## a-InGaZnO<sub>4</sub>, In atom (neighbours O at 2.05, 2.09, 2.36 and 2.43 Å; H at 1.69 Å; nearest metal Ga at 3.12 Å; 1.69 Å from the defect) at an O vacancy holding two H (charge 0; as two H on metals; the missing O was bonded to 2 In and 1 Ga; nearest metals In at 2.0 Å, Ga at 2.0 Å, In at 2.9 Å, Ga at 3.6 Å and Ga at 3.9 Å)
HSE06 ΔSCF on r2SCAN geometries results
remark: not checked against measurements; a learned potential made the glass; includes a lasting rearrangement of the glass
core-level In 3d binding-energy shift (relative to its element's mean in the defect-free film): -0.30 eV

## BF<sub>3</sub> on Rh(211)
RPBE//rev-vdW-DF2 results
remark: the same calculation in rev-vdW-DF2 missed its lab check
adsorption energy (negative if bound): 0.11 eV
formation energy (against HF(g), BH3(g) and H2(g)): -3.69 eV